Simulation summary

| crystal | case | experiment | functional | calculated direct gap Eg,dir [eV] |
|---|---|---|---|---|
| BiSbTe3 | sheet, +0.8% in-plane biaxial strain | - | HSE06@PBE | 1.361 |
| 10H-zinc sulfide | uniaxially strained by -1% along [11-20] | unstrained ZnS (sphalerite, F-43m): band gap = 3.6 eV (at Γ) | PBE0@PBE | 4.070 |